First-principles data

Calculations on TlMnCrS3 (P21/m) with r2SCAN shifted to the HSE06 gap yield a 589 nm refractive index for polarization 3° off the c-axis of 3.40, a refractive index at 589 nm for light polarized almost perpendicular to the bc plane of 3.48 and a refractive index along the b axis at 589 nm of 3.58.
With r2SCAN shifted to the HSE06 gap, we obtain for Tl2CeCu2S4 (C2/m, no. 12) a refractive index along the b axis at 589 nm of 3.28, a 589 nm refractive index for polarization 5° off the c-axis of 3.28 and a refractive index at 589 nm for light polarized almost perpendicular to the bc plane of 3.68.
With r2SCAN+rVV10 shifted to the HSE06 gap, we obtain for KMgRuCl6 (P312, no. 149) an ordinary refractive index at 589 nm of 1.89 and a refractive index n in the crystallographic c direction at λ = 589 nm of 1.81.
With r2SCAN+rVV10 shifted to the HSE06 gap, we obtain for C16H18Se2 (P-1, no. 2) a refractive index at 589 nm for light polarized at 19° to a of 1.88, a RI at 589 nm (vibration direction 18° from b) of 1.89 and a 589 nm refractive index for polarization 45° off the c-axis of 2.04.